Computed values

ωB97M-V//ωB97X-D3(BJ) predicts that the gas-phase dissociation C3F8 → n-C3F7 + F (parent molecule: octafluoropropane) (remark: not checked against measurements) has a dissociation energy at 0 K of 5.32 eV.
r²SCAN on HSE06 geometries predicts that the complex formed by an arsenic dopant on a silicon site and a carbon dopant on an oxygen site (As(Si)–C(O)) in quartz (O2Si) (space group P3_221) (charge 0, spin 1/2, about C1 symmetry, nucleus: Si with 4 O at 1.60 to 1.64 Å, 2.81 Å from the atom with the most spin) (remark: the isotropic part lacks core polarization) has an isotropic hyperfine constant a(²⁹Si) of -48.4 MHz and an anisotropic ²⁹Si hyperfine constant b (A∥ = a + 2b) of -3.55 MHz.
PBE0-D3(BJ)/SMD//B3LYP-D4 gives the aqueous reaction of H3PO4 with Si(NH2)2F–NH2 (a molecular model of silicon nitride) to cleave the Si–N linkage (3 added explicit waters, c(etchant) = 1 mol/L, along the associative path) (remark: this method missed its lab check; the change with temperature is unreliable; ωB97M-V's Si-N barriers are far below those from measured etch rates) a common logarithm of the transition-state theory (TST) rate per bond per second in 1 molar etchant at 80 °C of 6.3 and a common logarithm of the transition-state theory (TST) rate per bond per second in 1 molar etchant at 160 °C of 7.8.
r²SCAN+rVV10 predicts that monoclinic (P21/c) Hf0.5Zr0.5O2 with La on 6.25% of the cation sites, Si on 3.12% of the cation sites and compensating vacancies on 1.56% of the O sites (stress-free, one quasi-random Zr15Hf14La2SiO63 cell) has a direction-averaged clamped-strain static permittivity of 20.2, a minimum principal value of the static relative permittivity tensor at fixed strain of 16.9, a median principal value of the static relative permittivity tensor, constant strain of 20.5 and a largest principal static dielectric constant at fixed strain of 23.2.